Calculated properties

crystal	space group	case	method	remark	result	experimental value
Bi$_{2}$MgTe$_{4}$	R-3m	-	PET-MAD-S 1.6+D3(BJ) (machine-learned potential)	-	arithmetic mean of the Voigt and Reuss shear moduli 19.66 GPa; E$_{VRH}$ 49.11 GPa; C$_{11}$ 65.94 GPa; C$_{12}$ 20.82 GPa; C$_{13}$ 19.78 GPa; C$_{33}$ 45.39 GPa	-
Sn$_{2}$Cu$_{2}$Rb$_{3}$Cs	Pm	-	r²SCAN	-	DOS within ~0.2 eV of E$_{F}$ 0.676 states/eV per atom	-
LuNi4Ga2Al	R-3m	+1% biaxial strain in the (10-10) plane, other dimensions held	MACE-MPA-0 (machine-learned potential)	-	strain-induced change in total energy 1.902 meV atom⁻¹; mean in-plane stress σ$_{∥}$ (positive = tensile) 2.141 GPa	-
Ca$_{2}$BO$_{3}$F	R-3c	-	B3LYP	without LO-TO splitting	highest optical phonon frequency at Γ 1219 cm⁻¹	-
Lu$_{5}$GdN$_{6}$	C2/m	-	GGA-PBEsol	-	net magnetic moment μ 0.58 μ_B/atom	-
SnHgAg$_{2}$Se$_{3}$Te	Cm	-	N12	-	mean atomic volume 29.3 Å³/atom	-
BiFeO$_{3}$ (bismuth iron oxide)	P4mm	-	rev-vdW-DF2	-	lowest photon energy hν with α ≥ 10 μm⁻¹ 1.360 eV; R at 589 nm 30.19 %; refractive index at 589 nm 3.104; optical extinction coefficient at a wavelength of 589 nm 0.971; refractive index at 193 nm 1.691; optical extinction coefficient at a wavelength of 193 nm 2.012	BiFeO3 (R3c): refractive index = 2.91 (at 1550 nm, 298 K, polycrystalline film, spectroscopic ellipsometry)
Pd7Ge	Fm-3m	-1.2% biaxial strain in the (001) plane	GGA-PBEsol	-	mean atomic volume 14.4 Å³/atom	-
FeTaSc$_{2}$	Imm2	-	r²SCAN	-	ΔE$_{f}$ 0.09 eV/atom	-
double perovskite NbLaCa$_{2}$O$_{6}$	-	+1% uniaxial strain along [001]	PET-MAD-S 1.6 (machine-learned potential)	-	mean atomic volume 13.9 Å³/atom	-
PuIn2	Fd-3m	-	GGA-PBEsol	doubtful: the average over energy may be far from the value at the Fermi level itself, and can even change the other way	DOS within ~0.2 eV of E$_{F}$ 2.446 states/eV per atom	-
Ga$_{6}$AgBa	P4/mmm	-	r²SCAN	-	B$_{0}$ 60 GPa	-
Nb$_{3}$TaC$_{2}$N$_{2}$	P3m1	-	HSE06	-	ΔE$_{f}$ -0.77 eV/atom	-
stannite Cu2ZnSiTe4	I-42m	+3% uniaxial strain along [110], other dimensions held	optB88-vdW	doubtful: the gap is so narrow that the bands may be crossed or inverted	calculated smallest direct gap 0.113 eV	unstrained Cu2ZnSiTe4 (tetragonal, I-42m): band gap = 1.47 eV
SnCo	Pm-3m	-	r²SCAN	-	B$_{0}$ 133 GPa	-
Tl$_{6}$ScCa	P4/mmm	-	r²SCAN	-	density 10.28 g cm⁻³; ⟨d$_{NN}$⟩ 3.300 Å; a 4.724 Å; cell parameter along the c axis 9.494 Å; average Tl-site bond length (12 nearest neighbors) 3.346 Å	-